Simulation summary

- zinc-blende ZnO, +4.5% strain along [001], no Poisson relaxation: r²SCAN energy relative to the unstrained cell 13.16 meV/atom, uniaxial stress, positive in tension 7.691 GPa
- Ti6Ga2C (Fm-3m): r²SCAN (remark: doubtful) formation energy -0.5 eV/atom